{"formula": "amorphous Ga-Zn oxide (Ga:Zn = 1:2)", "case": "Zn atom (bonded to 4 O; 2.48 Å from the defect) at an O vacancy holding two H (charge +2; as one H on metal and a hydroxyl; the missing O was bonded to 2 Ga and 1 Zn; nearest metals Ga at 1.8 Å, Ga at 1.9 Å, Zn at 2.3 Å, Zn at 2.7 Å and Zn at 3.6 Å)", "xc": "r²SCAN", "remark": "not checked against measurements; a learned potential made the glass; without the cell's charged background, about 0.2 eV higher per unit of positive charge; with the core hole its sign may differ", "initial-state Zn 1s core-level binding energy shift relative to the Zn average in the defect-free film [eV]": 0.53, "ΔE_B(Zn 1s, initial state) with respect to the same site in the defect-free cell [eV]": 0.56}
{"formula": "reaction TaCp(CO)2* → TaCp(CO)* + CO* on Si-terminated TaSi2(10-12)", "xc": "harmonic transition-state theory on r2SCAN+rVV10//rev-vdW-DF2", "remark": "the same calculation in rev-vdW-DF2 missed its lab check on barriers; the surface itself rearranges; the barrier may be too low, as DFT didn't follow the whole path", "decadic logarithm of the forward rate coefficient in s⁻¹ at 200 °C": 6.6, "decadic logarithm of the forward rate coefficient in s⁻¹ at 300 °C": 7.8, "decadic logarithm of the forward rate coefficient in s⁻¹ at 400 °C": 8.7, "base-10 logarithm of the per-site reverse rate constant in s⁻¹ at 300 °C and unit coverages": 2.2}
{"formula": "the 180° domain wall on (11-20) in wurtzite SiC", "case": "the armchair inversion boundary, at -2% biaxial strain across the polar axis", "xc": "r2SCAN+rVV10", "remark": "not checked against measurements", "γ_DW [mJ/m²]": 604.6, "Peierls energy barrier for one-step translation of the whole domain wall [mJ/m²]": 647.7, "activationless field for motion of the whole domain wall at 0 K [MV/cm]": 43, "change in polarization across the domain wall [μC cm⁻²]": 400.5}
{"formula": "*CH3CH2CH2 → *CH3CHCH2 + *H on the Al/Rh-terminated RhAl(110) facet", "xc": "harmonic transition-state theory on optB88-vdW//rev-vdW-DF2", "remark": "the same calculation in rev-vdW-DF2 missed its lab check on barriers", "decadic logarithm of the forward rate coefficient in s⁻¹ at 200 °C": 7.2, "decadic logarithm of the forward rate coefficient in s⁻¹ at 300 °C": 8.2, "decadic logarithm of the forward rate coefficient in s⁻¹ at 400 °C": 8.9, "base-10 logarithm of the per-site reverse rate constant in s⁻¹ at 300 °C and unit coverages": 4.3}
{"formula": "Al2 Ca1", "sg": "Fd-3m", "case": "vacancy on the Ca sublattice (V_Ca)", "xc": "PBEsol + defect scattering theory", "remark": "not checked against measurements", "dilute-limit defect resistivity per at.% [μΩ cm per at.%]": 5.05}
{"formula": "gaseous AlF2", "case": "name: aluminium difluoride", "xc": "ωB97M-V without VV10//ωB97X-D3(BJ)", "remark": "not checked against measurements", "isotropic static electronic polarizability [Å^3]": 4.71}
{"formula": "gaseous GaCl3(OMe2)⁺", "case": "doublet, cation of: trichloro(dimethyl ether)gallium", "xc": "ωB97X-D3(BJ)", "shortest center-to-ligand Ga-Cl distance [angstrom]": 2.078, "longest center-to-ligand Ga–Cl distance [angstrom]": 2.218, "gallium–oxygen distance [angstrom]": 1.914, "θ_min(Cl–Ga–Cl) [deg]": 74, "max. bond angle Cl-Ga-Cl [deg]": 127, "Cl-Ga-O bond angle (min.) [deg]": 106}
{"formula": "isolated neutral Ar–Sc atom pair", "case": "in the lowest electronic state located", "xc": "scalar-relativistic r2SCAN", "highest occupied orbital eigenvalue ε_H at 3 Å [eV]": -3.45, "highest occupied orbital eigenvalue ε_H at 3.25 Å [eV]": -3.53, "highest occupied orbital eigenvalue ε_H at 3.5 Å [eV]": -3.58}
{"formula": "a-InGaZnO (In:Ga:Zn = 2:2:1)", "case": "O atom (neighbours Ga at 1.81 Å (which has 4 O), Zn at 2.00 Å (5 O), In at 2.16 Å (5 O); 2.41 Å from the defect) at interstitial H (charge -1; as H on metal; nearest metals Zn at 1.6 Å, In at 2.1 Å, Ga at 2.7 Å, In at 2.8 Å and In at 3.3 Å)", "xc": "LAK ΔSCF on r2SCAN geometries", "remark": "not checked against measurements; a learned potential made the glass; usually not the lowest form at this charge; includes a lasting rearrangement of the glass; without the cell's charged background, about 0.2 eV higher per unit of positive charge", "O 1s XPS binding energy shift vs. the mean over O atoms in the defect-free film [eV]": -0.73}
{"formula": "reaction Mo(CO)* → Mo* + CO* on Si-terminated hexagonal MoSi2(10-11)", "xc": "r2SCAN+rVV10//rev-vdW-DF2", "remark": "the same calculation in rev-vdW-DF2 missed its lab check; an earlier saddle may be higher", "forward barrier E_a,fwd, referenced to the adsorbed reactant [eV]": 1.30}
{"formula": "MFM capacitor at V = 0 (film: Pca21 Hf0.5Zr0.5O2 (001), both electrodes: W (110))", "case": "8-cation-layer monodomain film, cation-ordered, sharp interfaces, bcc W electrodes strained to the film lattice, 1/6 excess O per terminal cation at the top interface, P referenced to cubic fluorite and directed toward the top electrode", "xc": "LDA on r2SCAN+rVV10 geometries", "remark": "not checked against measurements", "top-interface CBO shift from the stoichiometric-interface value [eV]": -0.01}
{"formula": "θ-CuAl2", "sg": "I4/mcm", "case": "Ta on Al's site", "xc": "r²SCAN", "remark": "not checked against measurements", "algebraically smallest eigenvalue of P_ij, the elastic dipole tensor (positive if the crystal expands) [eV]": -0.7, "P_2, elastic dipole tensor eigenvalue with P_1 ≤ P_2 ≤ P_3 (positive for expansion) [eV]": 1.1, "P_1 (elastic dipole principal values ordered P_1 ≥ P_2 ≥ P_3, positive for dilatation of the crystal) [eV]": 1.3}